Calculated properties

Si: silicon with 2 C, 1 N and 1 H added, and 1 Si removed, structure e7d06c
functional: PBEsol
total energy change from the initial state: -0.52 eV

HfO2: monoclinic HfO2 with 2 N and 1 Si added, and 1 Hf and 1 O removed, structure 4d3100
functional: r2SCAN
total energy change from the initial state: -1.26 eV